First-principles data

* Ag2HgSiS3Te in Cm, monoclinic: mBEEF calculated bandgap 0.7 eV
* Ca2Sn3Zn in P1, triclinic: HSE06 calculated bandgap 0.0 eV
* Sn2SiGe in Imm2: BEEF-vdW calculated bandgap 0.0 eV
* ordered Sn0.5Si0.5HfO4 in Cmmm, orthorhombic: evGW@r2SCAN calculated bandgap 4.5 eV